| compound | method | remark | harmonic free energy of adsorption at 10 Pa and 200 °C [eV] | harmonic free energy of adsorption at 10 Pa and 300 °C [eV] | harmonic free energy of adsorption at 10 Pa and 400 °C [eV] |
|---|---|---|---|---|---|
| AlH(N(CH3)2)2 adsorbed on Al-terminated θ-CuAl2(001) | r2SCAN+rVV10//rev-vdW-DF2 | the same calculation in rev-vdW-DF2 missed its lab check on binding energies | -1.37 | -1.05 | -0.74 |